{"formula": "CsHf₂TiTe₂", "sg": "P4/mmm", "xc": "r2SCAN+rVV10", "average volume per atom [Å3/atom]": 26.1}
{"formula": "Al₃BO₆", "sg": "P2₁", "xc": "LDA", "average volume per atom [Å3/atom]": 8.1}